First-principles data

Within r²SCAN+rVV10, Hg1 Mg3 Te4 (R3m, rhombohedral) is found to have a density of 4.81 g/cm³, an energy above competing phases of 7 meV/atom and a cohesive energy of 2.82 eV/atom.
Within r2SCAN, Bi2Ru2O7 (Fd-3m) is found to have a formation energy of -1.23 eV/atom.
NdGeSi (Imma) was studied in r2SCAN, where its formation energy equals -0.65 eV/atom.
O12 Y4 Zr3 (P1̄, triclinic) was studied in DD-RSH-CAM with spin-orbit coupling, where its calculated excess of the least direct gap over the band gap by DD-RSH-CAM equals 0.10 eV.
Ag2Te2S (C2/m) was studied in r²SCAN+rVV10, where its volume equals 26.8 Å³/atom.
Within r2SCAN, Cd9 Nd11 Rh4 (Cmmm, orthorhombic) (remark: 4f moments left out; the magnetic order is undecided) is found to have a largest atomic moment of 0.14 μB, a magnetisation of 0.02 T, a size of the spin polarisation at Fermi level of 3 % and a lead of parallel spins over the best other order of -1 meV per magnetic atom.
Within phonons alone in r²SCAN, at 300 K, Mg4 Ru4 Y5 (I4/mmm, tetragonal) (spin-orbit: if heavy) is found to have a phonon-limited resistivity at 300 K of 10.26 μΩ cm and a mean free path of electrons at 300 K in r2SCAN, with any correction for spin-orbit coupling of 14.3 nm.
inverse Heusler Fe₂CoGa was studied in r2SCAN, where its shear modulus equals 58 GPa and its Young's modulus equals 156 GPa.
Within r2SCAN, B2 Ni1 Ta1 (Pnma, orthorhombic) is found to have a magnetic moment of 0.00 μB/atom.
Within r²SCAN+U, the (110) surface of GaNbI8 (Cmcm) is found to have a surface energy of 0.04 J/m2.
Al1 Ge1 Sc1 (Cmcm, orthorhombic) was studied in r2SCAN, where its shear modulus equals 63 GPa and its Young's modulus equals 155 GPa.
Within GW (G₀W₀@r²SCAN), Al3 Ca3 N5 (P1̄, triclinic) is found to have a calculated band gap of 4.31 eV.
Within r2SCAN, Ca3ZnGe3 (C2/m) is found to have a formation energy of -0.68 eV/atom.
freieslebenite AgPbSbS₃ was studied in HSE06, where its calculated least direct gap equals 1.93 eV and its calculated band gap with spin-orbit coupling equals 1.62 eV. When it is measured, the band gap is 1.5 eV (freieslebenite).
Hf2 Zn3 (I4/mmm, tetragonal) was studied in phonons alone in r²SCAN, at 300 K, where its mean free path of electrons at 300 K in r2SCAN equals 5.1 nm.
Ba2 La2 O5 (Pnma, orthorhombic) was studied in Boltzmann equation in r²SCAN, where its share of the lattice thermal conductivity that is tunnelling between modes at 300 K by the Boltzmann equation in r2SCAN equals 39.94 %, its ratio of the lattice thermal conductivity in r2SCAN at 300 K in the best direction to that in the worst equals 1.12, its lattice thermal conductivity in r2SCAN at 300 K in the worst direction equals 1.10 W/(m K), its mean width of the phonons, as a share of their frequency, in r2SCAN at 300 K equals 6.2 % and its mean lattice thermal conductivity at 300 K by the Boltzmann equation in r2SCAN equals 1.17 W/(m K).
Within Meep, on r²SCAN, La1 Tl1 Zn1 (P6₃/mmc, hexagonal) is found to have a wire-grid extinction ratio at 365 nm of 27.8 dB and a wire-grid transmittance at 365 nm of 65 %.
Y3Ni2Ga7 (Cmmm) was studied in r2SCAN, where its formation energy equals -0.67 eV/atom.
Bi1 Pt1 Sb1 (P2₁3, cubic) was studied in r²SCAN, intrinsic part, bands filled at 300 K, where its spin Hall conductivity in r2SCAN with the spin along its own flow equals 51 ħ/e S/cm and its spin Hall conductivity in r2SCAN equals 154 ħ/e S/cm.
Within HSE06, Bi1 Co1 Zr1 (F4̄3m, cubic) is found to have a calculated least direct gap of 2.31 eV.
Within r2SCAN, Lu5 O12 Re2 (C2/m, monoclinic) is found to have a density of 10.08 g/cm³, an energy above competing phases of -26 meV/atom and a cohesive energy of 6.88 eV/atom.
ScHf2N3 (C2/m) was studied in r²SCAN+rVV10, where its width of the clear window above the lowest plasmon equals 0.18 eV, its width of the hyperbolic range of photon energy equals 0.00 eV, its chroma C* equals 32, its lightness L* equals 96, its redness a* equals -11 and its yellowness b* equals 30.
Within BSE on r²SCAN, Ag2 S3 Te1 (Cc, monoclinic) is found to have a linear dichroism of the S K edge of 0.36 Mb and a depth of the S K edge's first peak under the conduction band by the Bethe-Salpeter equation of 0.6 eV.
Within r2SCAN, γ-LiFeO2 (I41/amd) is found to have a largest atomic moment of 3.84 μB, a magnetisation of 0.00 T and a lead of parallel spins over the best other order of -234 meV per magnetic atom. Experimentally, it has an ordered moment of 4.5 μB (tetragonal, for Fe, 77 K).
Within r2SCAN, CaCoRuO5 (P-1) is found to have a reflectance at 58.4 nm by TDDFT of 7.2 %, a reflectance at 30.4 nm by TDDFT of 1.92 %, a depth of absorption at 58.4 nm by TDDFT of 8.4 nm and a depth of absorption at 30.4 nm by TDDFT of 13.6 nm.
Within r²SCAN+rVV10, Cu2 S3 Si1 (Cmc2₁, orthorhombic) (temperature: 300, grain: 30) is found to have a lattice thermal conductivity in its best direction at 300 K by the Boltzmann equation in r2SCAN of 6.93 W/(m K), a mean lattice thermal conductivity with one isotope of each element at 300 K by the Boltzmann equation in r2SCAN of 6.52 W/(m K), a share of the heat-carrying phonons' scattering that is by four-phonon collisions at 300 K by the Boltzmann equation in r2SCAN of 14.0 %, a free path beyond which half of the heat is carried at 300 K by the Boltzmann equation in r2SCAN of 198.4 nm, a lattice thermal conductivity along a at 300 K by the Boltzmann equation in r2SCAN of 6.25 W/(m K) and a lattice thermal conductivity along b at 300 K by the Boltzmann equation in r2SCAN of 6.28 W/(m K). Measurements on it find a thermal conductivity of 2.3 W/(m K) (high-temperature form, 300 K).
Al2VO5 (Cmcm) was studied in r²SCAN+U (remark: without LO-TO splitting), where its highest zone-center phonon equals 914 cm-1.
CaMg5O6 (C2/m) was studied in r2SCAN, where its density equals 3.53 g/cm³, its energy above competing phases equals 66 meV/atom and its cohesive energy equals 5.25 eV/atom.
Cr2 Se4 Ti1 (C2/m, monoclinic) was studied in r2SCAN, where its calculated band gap equals 0.00 eV.
Within Boltzmann equation in the hybrid HSE06, Ba1 Cr1 F7 Mg1 (P2₁/c, monoclinic) (remark: without scattering by spins) is found to have a ratio of the best direction's lattice thermal conductivity to the worst's at 300 K by the Boltzmann equation in HSE06 of 1.32, a lattice thermal conductivity in its worst direction at 300 K by the Boltzmann equation in HSE06 of 1.57 W/(m K) and a mean lattice thermal conductivity in HSE06 at 300 K of 1.8 W/(m K).
Ir1 Mn1 O4 (I4₁md, tetragonal) was studied in Boltzmann equation in r²SCAN, where its mean width of the phonons, as a share of their frequency, in r2SCAN at 300 K equals 0.5 %.
Within r2SCAN, the Ni1 Y2(201̄) surface (C2/m, monoclinic) is found to have a surface energy of 0.78 J/m2.